DFT results

We ran DFT (r2SCAN) on AlN (P63mc) (wurtzite structure, under a constant hydrostatic tension of 2 GPa, in tension along [2-1-10], other stresses relaxed, stress and strain counted from the hydrostatic state) and found that its lateral strain ε$_{lat}$ parallel to [0001] at 1% axial extension is -0.2 %, its lateral strain ε$_{lat}$ parallel to [0001] at 2.5% axial extension is -0.5 %, its lateral strain ε$_{lat}$ parallel to [0001] at 5% axial extension is -1.0 %, its lateral strain ε$_{lat}$ parallel to [0001] at 7.5% axial extension is -1.6 %, its lateral strain ε$_{lat}$ parallel to [0001] at 10% axial extension is -2.3 % and its lateral strain ε$_{lat}$ parallel to [0001] at 12.5% axial extension is -3.1 %. We ran DFT (r2SCAN) on an ordered alloy with Sb on 1 of 4 As sites in GaAs (F-43m) (neutral Ga4As3Sb cell of symmetry P-43m, in tension along [111], other stresses relaxed) and found that its lateral strain ε$_{lat}$ parallel to [1$\bar{1}$0] at 1% axial extension is -0.2 %, its lateral strain ε$_{lat}$ parallel to [1$\bar{1}$0] at 2.5% axial extension is -0.4 %, its lateral strain ε$_{lat}$ parallel to [1$\bar{1}$0] at 5% axial extension is -0.7 %, its lateral strain ε$_{lat}$ parallel to [1$\bar{1}$0] at 7.5% axial extension is -1.0 %, its lateral strain ε$_{lat}$ parallel to [1$\bar{1}$0] at 10% axial extension is -1.2 % and its lateral strain ε$_{lat}$ parallel to [1$\bar{1}$0] at 12.5% axial extension is -1.4 %. We ran DFT (r2SCAN) on Ir (Fm-3m) (under a constant hydrostatic pressure of 8 GPa, in tension along [100], other stresses relaxed, stress and strain counted from the hydrostatic state) and found that its lateral strain ε$_{lat}$ normal to the plane containing the load axis and [010] at 1% longitudinal tensile strain is -0.3 %, its lateral strain ε$_{lat}$ normal to the plane containing the load axis and [010] at 2.5% longitudinal tensile strain is -0.7 %, its lateral strain ε$_{lat}$ normal to the plane containing the load axis and [010] at 5% longitudinal tensile strain is -1.3 %, its lateral strain ε$_{lat}$ normal to the plane containing the load axis and [010] at 7.5% longitudinal tensile strain is -1.8 % and its lateral strain ε$_{lat}$ normal to the plane containing the load axis and [010] at 10% longitudinal tensile strain is -2.4 %. We ran DFT (r2SCAN) on tantalum metal (Ta) (#229) ([100] tensile test at a constant confining pressure of 8 GPa, other stresses relaxed, stress and strain measured from the hydrostatically compressed state) and found that its lateral strain ε$_{lat}$ normal to the plane containing the load axis and [010] at 1% longitudinal tensile strain is -0.4 %, its lateral strain ε$_{lat}$ normal to the plane containing the load axis and [010] at 2.5% longitudinal tensile strain is -0.9 %, its lateral strain ε$_{lat}$ normal to the plane containing the load axis and [010] at 5% longitudinal tensile strain is -1.7 %, its lateral strain ε$_{lat}$ normal to the plane containing the load axis and [010] at 7.5% longitudinal tensile strain is -2.6 %, its lateral strain ε$_{lat}$ normal to the plane containing the load axis and [010] at 10% longitudinal tensile strain is -3.4 % and its lateral strain ε$_{lat}$ normal to the plane containing the load axis and [010] at 12.5% longitudinal tensile strain is -4.2 %. We ran DFT (r2SCAN) on aluminum (Al) (#225) (under uniaxial tension along [111], all other stress components relaxed) and found that its lateral strain ε$_{lat}$ parallel to [1$\bar{1}$0] at 1% axial extension is -0.3 %, its lateral strain ε$_{lat}$ parallel to [1$\bar{1}$0] at 2.5% axial extension is -0.6 %, its lateral strain ε$_{lat}$ parallel to [1$\bar{1}$0] at 5% axial extension is -1.2 %, its lateral strain ε$_{lat}$ parallel to [1$\bar{1}$0] at 7.5% axial extension is -1.6 %, its lateral strain ε$_{lat}$ parallel to [1$\bar{1}$0] at 10% axial extension is -2.0 % and its lateral strain ε$_{lat}$ parallel to [1$\bar{1}$0] at 12.5% axial extension is -2.3 %. We ran DFT (r2SCAN) on an ordered alloy with Pb on 1 of 16 Si sites in Si (Fd-3m) (neutral Si15Pb cell of symmetry F-43m, in tension along [111], other stresses relaxed) and found that its lateral strain ε$_{lat}$ normal to the plane containing the load axis and [1$\bar{1}$0] at 15% longitudinal tensile strain is -1.7 %, its lateral strain ε$_{lat}$ normal to the plane containing the load axis and [1$\bar{1}$0] at 16.5% longitudinal tensile strain is -1.9 %, its lateral strain ε$_{lat}$ normal to the plane containing the load axis and [1$\bar{1}$0] at 17.5% longitudinal tensile strain is -2.0 %, its lateral strain ε$_{lat}$ normal to the plane containing the load axis and [1$\bar{1}$0] at 18.8% longitudinal tensile strain is -2.2 % and its lateral strain ε$_{lat}$ normal to the plane containing the load axis and [1$\bar{1}$0] at 20% longitudinal tensile strain is -2.3 %. When HfO2 (P21/c) (baddeleyite structure, axes a < b < c, β = 100°, in tension along [10-1], other stresses relaxed) is calculated with DFT (r2SCAN), the lateral strain ε$_{lat}$ normal to the plane containing the load axis and [010] at 10.4% longitudinal tensile strain is -3.0 %, the lateral strain ε$_{lat}$ normal to the plane containing the load axis and [010] at 11.2% longitudinal tensile strain is -3.2 % and the lateral strain ε$_{lat}$ normal to the plane containing the load axis and [010] at 12.5% longitudinal tensile strain is -3.4 %. We ran DFT (r2SCAN) on boron arsenide (BAs) (#216) (under uniaxial tension along [111], all other stress components relaxed) and found that its lateral strain ε$_{lat}$ normal to the plane containing the load axis and [1$\bar{1}$0] at 15% longitudinal tensile strain is -0.7 %, its lateral strain ε$_{lat}$ normal to the plane containing the load axis and [1$\bar{1}$0] at 16.2% longitudinal tensile strain is -0.7 % and its lateral strain ε$_{lat}$ normal to the plane containing the load axis and [1$\bar{1}$0] at 17.5% longitudinal tensile strain is -0.7 %. When cobalt disilicide (CoSi$_{2}$) (#225) (C1 (fluorite) structure, hydrostatic pressure held at 8 GPa, pulled along [100] with the remaining stresses relaxed to that hydrostatic state, stress and strain zeroed after pressurization) is calculated with DFT (r2SCAN) (remark: run without spin, though a magnetic state lies lower at the highest stress; past the first instability in r2SCAN), the lateral strain ε$_{lat}$ parallel to [010] at 30% axial extension is -8.0 %, the lateral strain ε$_{lat}$ parallel to [010] at 32.5% axial extension is -8.4 %, the lateral strain ε$_{lat}$ parallel to [010] at 35% axial extension is -8.7 %, the lateral strain ε$_{lat}$ parallel to [010] at 37.5% axial extension is -9.0 %, the lateral strain ε$_{lat}$ parallel to [010] at 40% axial extension is -9.3 % and the lateral strain ε$_{lat}$ parallel to [010] at 42.5% axial extension is -9.5 %. We ran DFT (r2SCAN) on carbon (C) (#227) (under uniaxial tension along [210], all other stress components relaxed) and found that its lateral strain ε$_{lat}$ parallel to [001] at 15% axial extension is -1.1 % and its lateral strain ε$_{lat}$ parallel to [001] at 17.5% axial extension is -1.2 %. When MoSi2 (I4/mmm) (C11b structure, in compression along [110], other stresses relaxed) is calculated with DFT (r2SCAN), the transverse strain perpendicular to the loading direction and to [001] at 12% compressive strain is 1.5 % and the transverse strain perpendicular to the loading direction and to [001] at 14% compressive strain is 1.9 %. When rhodium metal (Rh) (#225) ([100] tensile test at a constant confining pressure of 8 GPa, other stresses relaxed, stress and strain measured from the hydrostatically compressed state) is calculated with DFT (r2SCAN) (remark: run without spin, though a magnetic state lies lower at the highest stress; past the first instability in r2SCAN), the lateral strain ε$_{lat}$ normal to the plane containing the load axis and [010] at 27.5% longitudinal tensile strain is -6.1 %, the lateral strain ε$_{lat}$ normal to the plane containing the load axis and [010] at 30% longitudinal tensile strain is -6.4 %, the lateral strain ε$_{lat}$ normal to the plane containing the load axis and [010] at 32.5% longitudinal tensile strain is -6.8 %, the lateral strain ε$_{lat}$ normal to the plane containing the load axis and [010] at 35% longitudinal tensile strain is -7.1 %, the lateral strain ε$_{lat}$ normal to the plane containing the load axis and [010] at 37.5% longitudinal tensile strain is -7.4 % and the lateral strain ε$_{lat}$ normal to the plane containing the load axis and [010] at 40% longitudinal tensile strain is -7.6 %. When gold (Au) (#225) (under uniaxial tension along [110], all other stress components relaxed) is calculated with DFT (r2SCAN), the lateral strain ε$_{lat}$ parallel to [001] at 7.5% axial extension is -6.0 %. We ran DFT (r2SCAN) on titanium mononitride (TiN) (#225) ([100] tensile test at a constant confining pressure of 4 GPa, other stresses relaxed, stress and strain measured from the hydrostatically compressed state) and found that its lateral strain ε$_{lat}$ normal to the plane containing the load axis and [010] at 1% longitudinal tensile strain is -0.2 %, its lateral strain ε$_{lat}$ normal to the plane containing the load axis and [010] at 2.5% longitudinal tensile strain is -0.4 %, its lateral strain ε$_{lat}$ normal to the plane containing the load axis and [010] at 5% longitudinal tensile strain is -0.8 % and its lateral strain ε$_{lat}$ normal to the plane containing the load axis and [010] at 7.5% longitudinal tensile strain is -1.1 %. When nickel monosilicide (NiSi) (#62) (MnP-type, b < a < c, uniaxial tension along [010], all other stress components relaxed) is calculated with DFT (r2SCAN), the lateral strain ε$_{lat}$ parallel to [100] at 18.8% axial extension is -3.3 % and the lateral strain ε$_{lat}$ parallel to [100] at 20% axial extension is -3.5 %. We ran DFT (r2SCAN) on molybdenum (Mo) (#229) ([100] tensile test at a constant confining pressure of 4 GPa, other stresses relaxed, stress and strain measured from the hydrostatically compressed state) and found that its lateral strain ε$_{lat}$ normal to the plane containing the load axis and [010] at 15% longitudinal tensile strain is -4.2 %. When tantalum mononitride (TaN) (#225) (under uniaxial tension along [110], all other stress components relaxed) is calculated with DFT (r2SCAN) (remark: in r2SCAN the structure is unstable, or nearly so, even before it's strained), the lateral strain ε$_{lat}$ normal to the plane containing the load axis and [001] at 7.5% longitudinal tensile strain is -5.2 %. When copper (Cu) (#225) ([111] tensile test at a constant confining pressure of 4 GPa, other stresses relaxed, stress and strain measured from the hydrostatically compressed state) is calculated with DFT (r2SCAN), the lateral strain ε$_{lat}$ parallel to [1$\bar{1}$0] at 1% axial extension is -0.3 %, the lateral strain ε$_{lat}$ parallel to [1$\bar{1}$0] at 2.5% axial extension is -0.6 %, the lateral strain ε$_{lat}$ parallel to [1$\bar{1}$0] at 5% axial extension is -1.1 %, the lateral strain ε$_{lat}$ parallel to [1$\bar{1}$0] at 7.5% axial extension is -1.5 % and the lateral strain ε$_{lat}$ parallel to [1$\bar{1}$0] at 10% axial extension is -1.9 %. We ran DFT (r2SCAN) on tungsten (W) (#229) ([111] tensile test at a constant confining pressure of 8 GPa, other stresses relaxed, stress and strain measured from the hydrostatically compressed state) and found that its lateral strain ε$_{lat}$ normal to the plane containing the load axis and [1$\bar{1}$0] at 15% longitudinal tensile strain is -4.0 %, its lateral strain ε$_{lat}$ normal to the plane containing the load axis and [1$\bar{1}$0] at 17.5% longitudinal tensile strain is -4.5 %, its lateral strain ε$_{lat}$ normal to the plane containing the load axis and [1$\bar{1}$0] at 20% longitudinal tensile strain is -5.0 %, its lateral strain ε$_{lat}$ normal to the plane containing the load axis and [1$\bar{1}$0] at 22.5% longitudinal tensile strain is -5.5 %, its lateral strain ε$_{lat}$ normal to the plane containing the load axis and [1$\bar{1}$0] at 25% longitudinal tensile strain is -6.0 % and its lateral strain ε$_{lat}$ normal to the plane containing the load axis and [1$\bar{1}$0] at 27.5% longitudinal tensile strain is -6.6 %. When indium(III) phosphide (InP) (#216) ([100] tensile test at a constant confining pressure of 8 GPa, other stresses relaxed, stress and strain measured from the hydrostatically compressed state) is calculated with DFT (r2SCAN), the lateral strain ε$_{lat}$ normal to the plane containing the load axis and [010] at 15% longitudinal tensile strain is -5.2 % and the lateral strain ε$_{lat}$ normal to the plane containing the load axis and [010] at 17.5% longitudinal tensile strain is -5.9 %. When germanium (Ge) (#227) (under uniaxial tension along [100], all other stress components relaxed) is calculated with DFT (r2SCAN), the lateral strain ε$_{lat}$ parallel to [010] at 1% axial extension is -0.3 %, the lateral strain ε$_{lat}$ parallel to [010] at 2.5% axial extension is -0.6 %, the lateral strain ε$_{lat}$ parallel to [010] at 5% axial extension is -1.2 %, the lateral strain ε$_{lat}$ parallel to [010] at 7.5% axial extension is -1.6 %, the lateral strain ε$_{lat}$ parallel to [010] at 10% axial extension is -1.9 % and the lateral strain ε$_{lat}$ parallel to [010] at 12.5% axial extension is -2.3 %. We ran DFT (r2SCAN) on ruthenium aluminide (RuAl) (#221) (under uniaxial tension along [110], all other stress components relaxed) (remark: run without spin, though a magnetic state lies lower at the highest stress) and found that its lateral strain ε$_{lat}$ parallel to [001] at 15% axial extension is -3.2 %. We ran DFT (r2SCAN) on aluminum arsenide (AlAs) (#216) (under uniaxial tension along [110], all other stress components relaxed) and found that its lateral strain ε$_{lat}$ normal to the plane containing the load axis and [001] at 15% longitudinal tensile strain is 0.2 %, its lateral strain ε$_{lat}$ normal to the plane containing the load axis and [001] at 17.5% longitudinal tensile strain is 0.3 %, its lateral strain ε$_{lat}$ normal to the plane containing the load axis and [001] at 20% longitudinal tensile strain is 0.3 %, its lateral strain ε$_{lat}$ normal to the plane containing the load axis and [001] at 22.5% longitudinal tensile strain is 0.4 %, its lateral strain ε$_{lat}$ normal to the plane containing the load axis and [001] at 25% longitudinal tensile strain is 0.4 % and its lateral strain ε$_{lat}$ normal to the plane containing the load axis and [001] at 27.5% longitudinal tensile strain is 0.2 %. When Al$_{3}$Ru$_{2}$ (#139) (Os$_{2}$Al$_{3}$-type phase, stretched in the [001] direction under uniaxial stress conditions) is calculated with DFT (r2SCAN), the lateral strain ε$_{lat}$ normal to the plane containing the load axis and [100] at 15% longitudinal tensile strain is -3.2 %, the lateral strain ε$_{lat}$ normal to the plane containing the load axis and [100] at 16.2% longitudinal tensile strain is -3.2 %, the lateral strain ε$_{lat}$ normal to the plane containing the load axis and [100] at 17.5% longitudinal tensile strain is -3.4 % and the lateral strain ε$_{lat}$ normal to the plane containing the load axis and [100] at 20% longitudinal tensile strain is -3.4 %. We ran DFT (r2SCAN) on SiO2 (P3121) (α-quartz structure, in compression along [0001], other stresses relaxed) (remark: past the first instability in r2SCAN) and found that its transverse strain perpendicular to the loading direction and to [2$\bar{1}$$\bar{1}$0] at 14% compressive strain is 5.3 %, its transverse strain perpendicular to the loading direction and to [2$\bar{1}$$\bar{1}$0] at 16% compressive strain is 6.7 %, its transverse strain perpendicular to the loading direction and to [2$\bar{1}$$\bar{1}$0] at 18% compressive strain is 8.2 %, its transverse strain perpendicular to the loading direction and to [2$\bar{1}$$\bar{1}$0] at 19% compressive strain is 9.0 %, its transverse strain perpendicular to the loading direction and to [2$\bar{1}$$\bar{1}$0] at 20% compressive strain is 9.8 % and its transverse strain perpendicular to the loading direction and to [2$\bar{1}$$\bar{1}$0] at 22% compressive strain is 11.2 %. When tungsten disilicide (WSi$_{2}$) (#139) (C11b, tension ∥ [100], all other σ$_{ij}$ = 0) is calculated with DFT (r2SCAN), the lateral strain ε$_{lat}$ normal to the plane containing the load axis and [010] at 1% longitudinal tensile strain is -0.1 %, the lateral strain ε$_{lat}$ normal to the plane containing the load axis and [010] at 2.5% longitudinal tensile strain is -0.3 %, the lateral strain ε$_{lat}$ normal to the plane containing the load axis and [010] at 5% longitudinal tensile strain is -0.6 %, the lateral strain ε$_{lat}$ normal to the plane containing the load axis and [010] at 7.5% longitudinal tensile strain is -0.9 %, the lateral strain ε$_{lat}$ normal to the plane containing the load axis and [010] at 10% longitudinal tensile strain is -1.1 % and the lateral strain ε$_{lat}$ normal to the plane containing the load axis and [010] at 12.5% longitudinal tensile strain is -1.3 %. We ran DFT (r2SCAN) on nickel monoaluminide (NiAl) (#221) (under uniaxial tension along [110], all other stress components relaxed) and found that its lateral strain ε$_{lat}$ parallel to [001] at 1% axial extension is -0.7 %, its lateral strain ε$_{lat}$ parallel to [001] at 2.5% axial extension is -1.6 %, its lateral strain ε$_{lat}$ parallel to [001] at 5% axial extension is -2.9 % and its lateral strain ε$_{lat}$ parallel to [001] at 7.5% axial extension is -4.0 %. When calcium fluoride (CaF$_{2}$) (#225) (cubic fluorite phase, [110] tensile loading, zero lateral and shear stresses) is calculated with DFT (r2SCAN) (remark: past the first instability in r2SCAN), the lateral strain ε$_{lat}$ parallel to [001] at 27.5% axial extension is -0.2 %, the lateral strain ε$_{lat}$ parallel to [001] at 30% axial extension is 0.0 % and the lateral strain ε$_{lat}$ parallel to [001] at 32.5% axial extension is 0.2 %. When silicon nitride (Si$_{3}$N$_{4}$) (#176) (structure type β-Si$_{3}$N$_{4}$, tensile axis ∥ [10$\bar{1}$0], other σ$_{ij}$ = 0) is calculated with DFT (r2SCAN), the lateral strain ε$_{lat}$ normal to the plane containing the load axis and [0001] at 22.5% longitudinal tensile strain is -6.3 %. When titanium disilicide (TiSi$_{2}$) (#70) (C54, lattice parameters b < a < c, under purely uniaxial tensile stress in the [001] direction) is calculated with DFT (r2SCAN) (remark: past the first instability in r2SCAN), the lateral strain ε$_{lat}$ parallel to [100] at 25% axial extension is -2.9 %. When platinum dialuminide (PtAl$_{2}$) (#225) (cubic fluorite phase, [100] tensile loading, zero lateral and shear stresses) is calculated with DFT (r2SCAN), the lateral strain ε$_{lat}$ normal to the plane containing the load axis and [010] at 1% longitudinal tensile strain is -0.4 %, the lateral strain ε$_{lat}$ normal to the plane containing the load axis and [010] at 2.5% longitudinal tensile strain is -1.0 %, the lateral strain ε$_{lat}$ normal to the plane containing the load axis and [010] at 5% longitudinal tensile strain is -1.9 % and the lateral strain ε$_{lat}$ normal to the plane containing the load axis and [010] at 7.5% longitudinal tensile strain is -2.8 %. When indium(III) antimonide (InSb) (#216) (under uniaxial tension along [100], all other stress components relaxed) is calculated with DFT (r2SCAN), the lateral strain ε$_{lat}$ parallel to [010] at 30% axial extension is -7.5 % and the lateral strain ε$_{lat}$ parallel to [010] at 32.5% axial extension is -8.5 %.